Computed values

compound; symmetry; system; functional; remark; maximum spin magnetic moment on a single atom [Bohr magnetons]
ZrNb2MoS8; Imm2; -; HSE06+D3(BJ); -; 0.642
SrMn₂F₆(101̄1) surface; P3̄1m, #162; 10.5 Å film; GGA-PBEsol; doubtful: the result may have an error that comes from the set-up or the analysis; 4.329
BiInMn₂O₆; R3, #146; -; DFT-LDA; -; 4.293
Na₂AuCoO₄(010) surface; Amm2, #38; 3.6 Å film; GGA-PBEsol; not the ground state; 1.453